Simulation summary

With ωB97M-V//ωB97X-D3(BJ), we obtain for the gas-phase dissociation YCp3 → YCp2 + Cp (remark: not checked against measurements) a bond strength (BDE, 0 K) of 4.17 eV. With ωB97M-V//ωB97X-D3(BJ), we obtain for the gas-phase dissociation SiH3(NEt2) → SiH3 + NEt2 (remark: not checked against measurements) a bond strength (BDE, 0 K) of 3.78 eV. Calculations on the gas-phase bond fission of ZnH(OH) yielding Zn(OH) + H with r2SCAN-D4//ωB97X-D3(BJ) (remark: not checked against measurements) yield a bond strength (BDE, 0 K) of 3.40 eV. Calculations on the gas-phase dissociation SiI(NMe2)2 → Si(NMe2)2 + I with r2SCAN-D4//ωB97X-D3(BJ) (remark: not checked against measurements) yield a bond strength (BDE, 0 K) of 1.78 eV. Calculations on the gas-phase dissociation Mo(NtBu)2Me → Mo(NtBu)Me + NtBu with B2GP-PLYP-D3(BJ)//ωB97X-D3(BJ) (remark: not checked against measurements; the double hybrid and the other functionals disagree) yield a bond strength (BDE, 0 K) of 5.34 eV. Calculations on vapor-phase PtO(OH)$_{2}$ splitting into neutral PtO(OH) and OH fragments with ωB97M-V//ωB97X-D3(BJ) (remark: not checked against measurements) yield a bond strength (BDE, 0 K) of 2.19 eV. Calculations on the gas-phase dissociation InMe3(PH3) → InMe2(PH3) + CH3 with CCSD(T)//ωB97X-D3(BJ) (remark: not checked against measurements) yield a bond strength (BDE, 0 K) of 2.79 eV. Calculations on the gas-phase dissociation Ag(CNMe) → Ag + CNMe (CNMe: methyl isocyanide) with CCSD(T)//ωB97X-D3(BJ) (remark: not checked against measurements) yield a bond strength (BDE, 0 K) of 0.29 eV.